{"compound": "clean Cu(111)", "system": "Cl atom (bonded to C; one of 2 alike) of intact adsorbed CCl4, θ = 1.14 nm⁻²", "method": "r²SCAN+rVV10", "remark": "at best metastable, as a reacted form is lower", "d_Cl-C [Å]": 1.76, "vertical distance above the highest heavy atom of the adsorbate-free surface [Å]": 5.1}